Within PBEsol ΔSCF on r2SCAN+rVV10 geometries, a surface Ir atom (bonded to 9 Ir, and to Ti of the adsorbate; level with the adsorbate-free surface's top heavy atom; one of 2 alike) beside reacted TiI4 (split into I2Ti (on Ir) and 2 × I (on Ir)) on bare Ir(111) surface (coverage = 0.98/nm2) (remark: its lab check passed, but had no case like this; other products may be lower) is found to have a BE(Ir 4f7/2) relative to the Fermi edge with single-line experimental calibration of 60.48 eV and an E_B(Ir 4f7/2) − E_B(substrate Ir 4f7/2) of -0.33 eV.